hydroxylated m-HfO2(-111) with terminal and bridging OH coverages of 2.3 and 2.3 nm⁻², surface Hf atom (bonded to 6 O, and to N of the adsorbate; 1.8 Å below the adsorbate-free surface's top heavy atom) beside intact adsorbed benzotriazole, θ = 0.76 nm⁻²; PBEsol ΔSCF on r²SCAN+rVV10 geometries (remark: its lab check passed, but had no case like this; its calibration, in a metal, may not carry over; less sure for a transition metal in a compound); core-level Hf 4f7/2 binding energy (from the vacuum level of the adsorbate-free surface, calibrated to one measured line) 21.07 eV
amorphous SiO2 with 4.1 OH groups/nm², Hf atom (in C3H9HfNO; bonded to O and N, and to 2 O of the surface) of the adsorbed product of the step (O)2Hf(NEtMe)2* + H2O → (O)2Hf(NEtMe)(OH)* + HNEtMe (earlier: Hf(NEtMe)4 binds at O-H and loses NEtMe as HNEtMe, then the grafted group loses NEtMe as HNEtMe to another O-H), θ = 0.69 nm⁻²; r²SCAN ΔSCF on r²SCAN+rVV10 geometries (remark: its lab check passed, but had no case like this; one small patch, and a learned potential made the glass; the surface is metastable, as it has a lower form; its calibration, in a metal, may not carry over; the product may have lower forms; less sure for a transition metal in a compound); core-level Hf 4f7/2 binding energy (from the vacuum level of the adsorbate-free surface, calibrated to one measured line) 22.10 eV